Calculated properties

ωB97M-V/SMD//B3LYP-D4 run on intermediate 2 for water attack cleaving the Si–Ge bond of Si(GeH3)(OH)2–GeH3, a cluster model of SiGe, in aqueous solution, 2 further explicit waters, in pure water, associative path; at this point: with the bond broken and a new group on the center finished: IAO net charge q(Si) of the central atom = 1.55 e, partial charge on the leaving germanium from intrinsic atomic orbital analysis = -0.35 e
ωB97M-V/SMD//B3LYP-D4 run on second intermediate in the aqueous cleavage of the Si-Si bond of Si(SiH3)2F-SiH3 (a cluster model of silicon) by water (helped by H3PO4), 3 further explicit waters, etchant at 1 mol/L, associative path; at this point: with the bond broken and a new group on the center finished: IAO net charge q(Si) of the central atom = 1.07 e, partial charge on the leaving silicon from intrinsic atomic orbital analysis = -0.19 e, new-bond Si–O Wiberg index = 0.78
ωB97M-V/SMD//B3LYP-D4 run on INT2 for cleavage of the Si-Si bond of the silicon model cluster Si(OH)3-SiF3 by F⁻ in aqueous solution, 3 further explicit waters, etchant at 1 mol/L, associative path; at this point: with the bond broken and a new group on the center finished: IAO net charge q(Si) of the central atom = 2.00 e, partial charge on the leaving silicon from intrinsic atomic orbital analysis = 0.97 e, new-bond Si–F Wiberg index = 0.61
ωB97M-V/SMD//B3LYP-D4 run on second intermediate species formed as HF splits the silicon–germanium bond of Si(GeH3)(OH)2-GeH3 (a cluster mimicking SiGe) in aqueous solution, 4 further explicit waters, etchant at 1 mol/L, associative path; at this point: with the bond broken and a new group on the center finished: IAO net charge q(Si) of the central atom = 1.59 e, partial charge on the leaving germanium from intrinsic atomic orbital analysis = -0.34 e, new-bond Si–F Wiberg index = 0.61